defect complex of an oxygen vacancy and an added hydrogen atom near the a-HfO2/a-SiO2 heterointerface (2.0 Å into the a-HfO2 from interface 1) was studied in HISS (remark: one site in one model; the passivant doesn't stay bonded at the defect; a nearby site is lower; a lower state of another sort isn't counted; includes a wider rearrangement of the stack; the same calculation in HSE06 missed its lab check), where its transition level above valence band of amorphous HfO2 (+3/+1) equals 3.10 eV.

Within TASK, an O vacancy near the interface of amorphous HfO2 on amorphous Al2O3 (0.9 Å into the amorphous HfO2 from interface 1, at a site bonded to 1 Al + 2 Hf) (remark: one site in one model; a metastable level in HSE06; the defect moves or rebonds away from this site; a nearby site is lower; a lower state of another sort isn't counted; not converged with the cell's size; a lower structure may be missing; the same calculation in HSE06 missed its lab check) is found to have a transition level above valence band of amorphous HfO2 (+2/+1) of 4.73 eV.